Computed values

At the r²SCAN+rVV10 level, Cs₃PdH₃ (cesium palladium hydride) [P4/mmm] shows an atomic volume of 28 Å3/atom.